First-principles data

PBEsol ΔSCF on r²SCAN+rVV10 geometries run on 4H-SiC(0001):OH (all top Si atoms singly terminated), surface O atom (bonded to Si, and to Ti of the adsorbate; level with the adsorbate-free surface's top heavy atom) beside the adsorbed product of the step O-H* + Ti(NMe2)4 → O-Ti(NMe2)3* + HNMe2, adsorbed at an areal density of 1.02/nm² (remark: its lab check passed, but had no case like this; an idealized termination; the product may have lower forms) finished: O 1s binding energy (referenced to the vacuum level of the adsorbate-free surface, calibrated to one measured line) = 535.10 eV
DD-r²SCAN run on HfSiO4 (I41/amd), F on O's site, net spin 1 μB at charge 0 and 0 μB at charge -1 (remark: one charge is never the lowest (negative U); such values missed their lab check) finished: classical (Franck-Condon) emission energy for radiative electron capture at charge 0 = 0.86 eV, vertical photoionization energy for electron emission from charge state -1 = 4.87 eV, Eem^vert (h⁺ capture, initial q = -1) = 3.72 eV, vertical photoionization energy for hole emission from charge state 0 = 7.73 eV
RPBE//r²SCAN+rVV10 run on fluorinated (1̄11)-oriented slab of monoclinic HfO₂ with 18.3 × 10¹⁴ fluorine atoms per cm², reaction Hf(py)* + 4 F* → Hf vacancy + HfF4(py)(g) (py = pyridine) at a top Hf atom (originally bonded to 6 F; already out on the surface, 6.3 Å from its lattice site), surface: rebuilt, cell area: 1.31 nm² (remark: not checked against measurements; the surface has many rebuilt forms, and lower ones may exist; the surface is metastable, as it has a lower form) finished: desorption energy (E_des) of the etch product = 0.01 eV
r²SCAN with HSE06 band edges run on hexagonal La₂O₃ (P3̄m1), rhodium substitutional on lanthanum (remark: a further charge may be stable) finished: most positive thermodynamically stable charge state = 3 e
HSE06 on r²SCAN geometries run on amorphous In-Ga-Zn oxide (In:Ga:Zn = 1:1:2), O atom (bonded to 1 In, 1 Ga and 1 Zn; 2.88 Å from the defect) at an O vacancy (charge 0; the missing O was bonded to 1 Ga and 2 Zn; nearest metals Zn at 1.6 Å, Ga at 1.6 Å, Zn at 2.1 Å, Zn at 3.3 Å and Ga at 3.3 Å) (remark: such values missed their lab check; a learned potential made the glass; includes a lasting rearrangement of the glass) finished: oxygen-17 quadrupolar coupling C_Q = 4.31 MHz
HSE06-D3(BJ)//r²SCAN+rVV10 run on hydroxylated monoclinic HfO₂(1̄11) surface bearing 2.3 terminal OH, 2.3 bridging OH and 2.3 H₂O per nm², reaction O-H* + HfCl4 → O-HfCl3* + HCl (first ligand exchange), cell area 1.31 nm² (remark: r2SCAN+rVV10 missed its lab check on barriers; a higher saddle may lie on the way; other bonds change too; the path ends above the lowest product, and the step's own rise may be far lower; the products lie above the transition state; the saddle covers only part of the step; the saddle may be that of another motion) finished: overall kinetic barrier (largest E_later − E_earlier over all pairs of states, counting desorption) = 2.03 eV
PBE0-D3(BJ)/SMD//B3LYP-D4 run on Si–O bond cleavage by H₃PO₄ in the low-k organosilicate cluster model Si(CH₃)F₂-OSiH₃ in aqueous solution, 3 additional explicit waters, etchant concentration 1 mol/L, associative mechanism, alternative to the lowest-energy path located (remark: this method missed its lab check) finished: effective activation Gibbs energy at 25 °C (maximum rise above the lowest preceding minimum, reactants included) = 64.9 kJ/mol
DD-PBE0 on HSE06 geometries run on baddeleyite (ZrO₂), lanthanum substitutional on zirconium adjacent to a nitrogen substitutional on oxygen, charge -1, spin 1/2, on the O site with 4 Zr at a mean 2.21 Å, about C1 symmetry, nucleus: Zr with 6 O at 2.05 to 2.36 Å and 1 N at 2.19 Å, 2.19 Å from the atom with the most spin (remark: this charge is never the stable one; the isotropic part lacks core polarization) finished: ⁹¹Zr anisotropic hyperfine coupling constant b (A∥ = a + 2b) = -1.09 MHz
r²SCAN ΔSCF on r²SCAN+rVV10 geometries run on bare Pt(111) surface, Si atom (in Cl3Si; bonded to 3 Cl, and to Pt of the surface) of the adsorbed product of the step SiCl4 → SiCl3* + Cl*, adsorbed at an areal density of 0.94/nm² (remark: its lab check passed, but had no case like this; the program warned about the relaxation's electronic state; the product may have lower forms) finished: Si 2p3/2 binding energy (referenced to the Fermi level, calibrated to one measured line) = 101.42 eV
r²SCAN ΔSCF on r²SCAN+rVV10 geometries run on bare MgO(100), surface Mg atom (bonded to 5 O, and to N of the adsorbate; 0.1 Å above the adsorbate-free surface's top heavy atom; one of 3 alike) beside intact adsorbed Hf(NEtMe)4, coverage 0.71 per nm² (remark: its lab check passed, but had no case like this; its calibration, in a metal, may not carry over) finished: Mg 2p3/2 binding energy (referenced to the vacuum level of the adsorbate-free surface, calibrated to one measured line) = 53.60 eV
r²SCAN molecular dynamics run on H-terminated Si(100)-(2×1) (one H per dimer atom) after addition of 2.5 HCl per nm², recoil ejection of SiHCl from the surface, 7.115 eV of recoil energy imparted along the outward normal to the entire SiHCl moiety, attached via 2 Si–Si bonds with its Si lying 3.12 Å beneath the topmost atom, 1.18 nm² simulation cell, 0 K, single run finished: SiHCl displacement along the outward normal at t = 12.81 fs = 0.570 Å, SiHCl displacement along the outward normal at t = 25.02 fs = 1.06 Å, SiHCl displacement along the outward normal at t = 40.3 fs = 1.55 Å, SiHCl displacement along the outward normal at t = 60.1 fs = 2.00 Å, SiHCl displacement along the outward normal at t = 97.5 fs = 2.51 Å, SiHCl displacement along the outward normal at t = 143.7 fs = 3.01 Å
ωB97M-V//r²SCAN+rVV10 run on CaF2(111), reaction Ca* + 2 F* + HNMe2(g) → Ca vacancy + CaF(NMe2)(g) + HF(g) at a top Ca atom (originally bonded to 7 F), 1.52 nm² cell (remark: r2SCAN+rVV10 missed its lab check on which materials etch) finished: total reaction energy per atom removed = 8.34 eV
PBEsol on HSE06 geometries run on indium gallium zinc oxide InGaZnO₄ (P2/m), tungsten substitutional on gallium, row-ordered Ga/Zn, charge state +2, S = 1/2, approximate Cs symmetry (remark: sensitive to the k-mesh) finished: total spin population on the Ga atoms = 0.05 electrons, total spin population on the In atoms = 0.03 electrons, total spin population on the O atoms = 0.34 electrons, total spin population on the W atoms = 0.55 electrons, total spin population on the Zn atoms = 0.02 electrons
r2SCAN meta-GGA run on zinc blende GaAs, nitrogen substitutional on arsenic adjacent to a silicon substitutional on gallium, charge -1, Cs symmetry, local vibrational mode: the 4th highest of 5 finished: harmonic ¹⁴N → ¹⁵N isotope shift for the defect N atom = -0.5 cm^-1, isotopic shift Δν in the harmonic approximation (³⁰Si relative to ²⁸Si at the Si atom of the defect) = -7.2 cm^-1
PBEsol on HSE06 geometries run on rutile GeO₂, zinc substitutional on germanium, charge 0, spin 1, about Cs symmetry, nucleus: Ge with 6 O at 1.82 to 1.95 Å, 1.95 Å from the atom with the most spin (remark: another electronic state than HSE06's) finished: nuclear quadrupole coupling constant CQ of ⁷³Ge = 16.8 MHz, net spin within the atom's Voronoi cell = -0.005 electrons
rev-vdW-DF2 run on pristine (11̄02) face of the α polymorph of Al₂O₃, ordered monolayer of the alcohol C12H26O (R-OH → RO* + H*, R = dodecyl, H* on a surface anion), grafting density 4.11 molecules/nm², 1 per simulation cell finished: tail gauche bond count = 0 per cell, ⟨N_bonds⟩ (molecule–surface) = 1 per molecule, adsorbate–surface O–Al bond length = 1.83 Å
ωB97M-V/C-PCM//B3LYP-D4 run on Si(OH)₃-OSi(CH₃)₃ cluster (model of a silylated oxide or low-k film) undergoing Si-O bond scission by water in aqueous solution, 3 additional explicit water molecules, pure water, associative mechanism (remark: this method missed its lab check) finished: free energy of the pre-reaction complex with respect to the isolated reactants at 25 °C = 16.0 kJ/mol, G(first intermediate, adduct) − G(separated reactants) at 25 °C = 107.3 kJ/mol, relative Gibbs energy of the adduct INT2 (25 °C, separated reactants as zero) = 81.5 kJ/mol, ΔG(separated reactants → product complex) at 25 °C = 28.6 kJ/mol
r²SCAN+rVV10 run on SiO₂(101) (α-cristobalite, 4.9 single silanols/nm²), loss peak (mostly the O-H stretch of hydrogen-bonded OH bonded to Si; the lower in wavenumber of 2 such) in the infrared difference spectrum (after less before, reacting groups only, field normal to the surface, 20 cm-1 line width) of the step Hf-O-H* + ZnEt2 → Hf-O-ZnEt* + C2H6 (earlier: HfCl4 binds at O-H and loses Cl as HCl, then H2O replaces the grafted group's Cl with OH, releasing HCl (three times)), 1.6 nm² surface cell (remark: not checked against measurements; the product may have lower forms) finished: loss of infrared intensity per cell, expressed as that of a single line of equal height = 67 km/mol
rev-vdW-DF2 run on acac dissociation from adsorbed Al(acac)(CH₃) to Al(CH₃)* + acac* on Ru(101̄1), acac: acetylacetonate (remark: this method puts whole depositions too far uphill) finished: ΔE_rxn (species adsorbed separately) = 0.26 eV
r2SCAN meta-GGA run on vanadium carbide VC (Fm3̄m), bound O–vacancy pair, with the vacancy on the V site,, O coordinated to 5 V, host C in off-lattice positions (remark: run without spin, though r2SCAN would give the crystal moments; rough, from a coarse k-mesh) finished: relaxation volume ΔV_rel = -0.3 Å3
RPBE on r²SCAN geometries run on tantalum nitride Ta₂N (P3̄1m), V impurity, chemical potentials bounded by the elemental phases or spontaneous vacancy formation, competing compounds not considered (remark: the same calculation in r2SCAN missed its lab check) finished: activation energy for Ta-vacancy-mediated diffusion at equilibrium under Ta-rich conditions, referenced to the most stable site = 5.47 eV, activation energy for Ta-vacancy-mediated diffusion at equilibrium under N-rich conditions, referenced to the most stable site = 4.29 eV
rev-vdW-DF2 run on reaction Rh(MeCp)(chd)* → Rh(cyclo[C(CH2)CHCHCHCH])(chd)* + H* on Rh(100), chd: 1,3-cyclohexadiene (remark: this method missed its lab check; an adsorbed state has a lower form, perhaps behind a barrier) finished: activation barrier relative to the adsorbed reactant = 0.34 eV
HSE06 on r²SCAN geometries run on amorphous InGaZnO_x (In/Ga/Zn molar ratio 2/1/1), O atom (bonded to 3 In and 1 Ga; 3.31 Å from the defect) at an O vacancy with one H 2.1 Å away (charge -1; as H on metal; the missing O was bonded to 2 Ga and 1 Zn; the metals nearest to the vacant site are Ga at 1.6 Å, Zn at 1.9 Å, Ga at 1.9 Å, Ga at 2.7 Å and Zn at 3.4 Å) (remark: such values missed their lab check; a learned potential made the glass; it may ionize in a larger cell; metals trap two of the electrons, and in HSE06 such forms are almost never as stable as charge +1) finished: oxygen-17 quadrupolar coupling C_Q = -1.20 MHz
r2SCAN meta-GGA run on H_i in a-In-Al-Zn-O (In:Al:Zn = 3:1:2), site-averaged (remark: a learned potential made the glass; not checked against measurements) finished: Em,min for one proton hop to another O, q = +1 = 0.69 eV